Q: What does rev-vdW-DF2 give for dissociation of adsorbed CHCCHC into 2 adsorbed CHC on Ru(10$\bar{1}$1) (remark: this method missed its lab check)?
A: The activation energy (E$_a$) relative to the adsorbed reactant state is 0.92 eV.

Q: What does optB88-vdW//rev-vdW-DF2 give for the reaction MoF2* → MoF* + F* on Mo(321) (remark: the same calculation in rev-vdW-DF2 missed its lab check)?
A: The activation energy (E$_a$) relative to the adsorbed reactant state is 0.03 eV.